Simulation summary

Within PW91, Na3AgSb4Se7S (Cm) (remark: doubtful: it includes the strain energy of another functional's geometry) is found to have a mixing energy relative to Ag4Sb4Se7S and Na4Sb4Se7S in the R3m structure of 1.793 meV per atom.